As₃Cd₂I (space group C2/c), sulfur-for-iodine substitution (S_I), substituted fraction x = 1/6 by PBEsol => unit-cell edge length a 8.359 Å, unit cell dimension b 9.530 Å, unit-cell edge length c 7.889 Å, mean dopant–neighbour distance over the 2 closest atoms 2.542 Å, relative change in volume per atom -2.307 %
Se₆Sn₂Ti (space group P3̄m1), gallium-for-tin substitution (Ga_Sn), substituted fraction x = 1/8 by PET-OMat-S (machine-learned potential) (remark: doubtful: it includes the strain energy of another functional's geometry) => substitutional energy 0.6 eV
Li₄O₃S (space group P3m1) by PBEsol => density of electronic states g(E) within roughly 0.4 eV on either side of the Fermi level 0.068 states/eV per atom, maximum phonon frequency at Γ (simulation cell) 754.5 cm^-1
ordered Ga₀.₅Al₀.₅N (space group P3m1), neutral vacant aluminum site (Va_Al), supercell size: 36 atoms, reference: pure elements by PET-OMat-S (machine-learned potential) => formation enthalpy 9.2 eV